{"formula": "Ga2Se3", "sg": "Pnma, orthorhombic", "xc": "DFT-HSE06", "theoretical direct band gap [eV]": 2.094, "experimental value": "Ga2Se3 (α, sphalerite, F-43m): smallest direct gap = 2.1 eV"}
{"formula": "Li2Te", "sg": "P63/mmc, hexagonal", "xc": "PBEsol+D3", "theoretical direct band gap [eV]": 2.463}
{"formula": "NbOsBi", "sg": "F-43m, cubic", "xc": "HSE12", "theoretical direct band gap [eV]": 2.369, "VRH shear modulus G [GPa]": 69.23, "E_Hill [GPa]": 185.7, "elastic modulus C11 [GPa]": 301.9, "elastic modulus C12 [GPa]": 141.1, "elastic modulus C44 [GPa]": 62.66}
{"formula": "LaAgCdAs2", "sg": "P3m1, trigonal", "case": "lattice fixed to that of LaAgCdP2", "xc": "SCAN+rVV10", "theoretical direct band gap [eV]": 0.901}
{"formula": "CsKNa2Te2", "sg": "P4mm, tetragonal", "xc": "DFT-r2SCAN", "theoretical direct band gap [eV]": 2.516}
{"formula": "Hf2ZrGeO8", "sg": "C222, orthorhombic", "xc": "DFT-HSE06", "theoretical direct band gap [eV]": 5.688}
{"formula": "wurtzite MgTe", "xc": "MVS", "theoretical direct band gap [eV]": 4.061, "experimental value": "band gap = 3.49 eV (β, wurtzite, direct)"}
{"formula": "TlSb2O4Br", "sg": "P4/mmm", "xc": "GW (G0W0 from PBE)", "theoretical direct band gap [eV]": 2.529, "median optical transition energy [eV]": 6.259}
{"formula": "Ba2AgAsO6", "sg": "I4/m, tetragonal", "case": "lattice fixed to that of Ba2AgSbO6", "xc": "BLYP", "theoretical direct band gap [eV]": 0.617}
{"formula": "SrGeS2", "sg": "R-3m, rhombohedral", "xc": "DFT-r2SCAN", "theoretical direct band gap [eV]": 1.925}
{"formula": "Ga2S3", "sg": "Pbcn, orthorhombic", "xc": "DFT-HSE06", "theoretical direct band gap [eV]": 1.818, "experimental value": "Ga2S3 (α, monoclinic, Cc): optical gap = 3.44 eV"}
{"formula": "Ga5Al3TeSe7", "sg": "P3m1, trigonal", "case": "(0001)-plane biaxial strain: -0.75%", "xc": "DFT (LDA)", "theoretical direct band gap [eV]": 0.429}
{"formula": "Mg2CdSe2Te", "sg": "Cmc21, orthorhombic", "case": "uniaxial [100] strain of -3%, laterally clamped", "xc": "DFT-r2SCAN", "theoretical direct band gap [eV]": 2.461}
{"formula": "ScInAlN3", "sg": "P3m1, trigonal", "case": "-0.75% axial strain in the [1-100] direction", "xc": "DFT-HSE06", "theoretical direct band gap [eV]": 3.452}
{"formula": "K3Ca2F7", "sg": "I4/mmm, tetragonal", "xc": "optB88-vdW", "theoretical direct band gap [eV]": 6.105}
{"formula": "MgPb5ZnTe7", "sg": "R3m, rhombohedral", "case": "lattice fixed to that of MgCd5ZnTe7", "xc": "HSEsol", "theoretical direct band gap [eV]": 0.939}